{"formula": "triclinic La23GdCu7AuO48", "sg": "P1, No. 1", "xc": "r2SCAN+U", "G-modulus [GPa]": 51}
{"formula": "tetragonal MgGa4As2S4", "sg": "I-42d, No. 122", "xc": "r2SCAN+rVV10", "hydrogenic donor binding energy [meV]": 29.7, "donor Bohr radius [Å]": 25.5, "ε_static (point-charge screening)": 9.5}
{"formula": "orthorhombic Sr2NiPdB2N2", "sg": "Pccm, No. 49", "xc": "r2SCAN meta-GGA", "atomic volume [A^3/atom]": 14}
{"formula": "orthorhombic Pd2B", "sg": "Pnnm, No. 58", "xc": "r2SCAN meta-GGA", "elongation of the crystal's equilibrium form": 1.12, "flatness of the Wulff construction": 1.03, "Wulff area fraction of the main facet family [%]": 25, "weighted surface energy γ̄ (Wulff shape) [J m-2]": 1.63, "E_f of a 5 nm nanoparticle [eV atom⁻¹]": -0.114, "Wulff shape sphericity Ψ": 0.95}
{"formula": "orthorhombic Li2Ni2B", "sg": "Immm, No. 71", "xc": "r2SCAN meta-GGA", "net magnetization [μ_B/atom]": 0.0}
{"formula": "rhombohedral Ta8Se7S7", "sg": "R3, No. 146", "xc": "r2SCAN+rVV10", "remark": "with most of the surface rearranged", "weighted surface energy γ̄ (Wulff shape) [J m-2]": 0.94, "Wulff area fraction of the main facet family [%]": 25, "flatness of the Wulff construction": 1.65, "elongation of the crystal's equilibrium form": 1, "Wulff shape sphericity Ψ": 0.91, "E_f of a 5 nm nanoparticle [eV atom⁻¹]": -0.923}
{"formula": "monoclinic Na2Si2O5", "sg": "P21/c, No. 14", "xc": "r2SCAN meta-GGA", "bulk modulus K [GPa]": 49}
{"formula": "rhombohedral Cs2Zr9C6Bi2Te2", "sg": "R-3, No. 148", "xc": "GGA-PBEsol", "bulk modulus K [GPa]": 46}
{"formula": "monoclinic Ba2Ti13O22", "sg": "Cc, No. 9", "xc": "r2SCAN+U", "G-modulus [GPa]": 81, "modulus of elasticity [GPa]": 207}
{"formula": "monoclinic Li4CdIn2GeTe2S6", "sg": "P2, No. 3", "xc": "r2SCAN meta-GGA", "G-modulus [GPa]": 17, "modulus of elasticity [GPa]": 45}
{"formula": "trigonal LaNdO3", "sg": "P3m1, No. 156", "case": "ion: O, by: vacancy, directions: 3", "xc": "a learned potential (on structures that it relaxed and DFT didn't)", "O vacancy migration barrier for 3D diffusion (machine-learning potential) [eV]": 1.00}
{"formula": "beta-CaCr2O4", "case": "(100) face", "xc": "RPBE", "RPBE adsorption energy of O [eV]": 0.56, "DFT-RPBE CO adsorption energy [eV]": -0.56, "O adsorption energy minus CO adsorption energy (RPBE) [eV]": 1.12}
{"formula": "Ti9MoN10", "sg": "P4/m", "xc": "r2SCAN meta-GGA", "G-modulus [GPa]": 189, "modulus of elasticity [GPa]": 470}
{"formula": "rhombohedral ScZrNbAl3", "sg": "R3m, No. 160", "xc": "r2SCAN meta-GGA", "formation enthalpy [eV atom⁻¹]": -0.5}
{"formula": "orthorhombic Au17InAl18S36", "sg": "Amm2, No. 38", "xc": "B3LYP", "formation enthalpy [eV atom⁻¹]": -0.9}
{"formula": "orthorhombic LiMoP", "sg": "Pmmn, No. 59", "xc": "r2SCAN meta-GGA", "calculated bandgap energy [eV]": 0.0}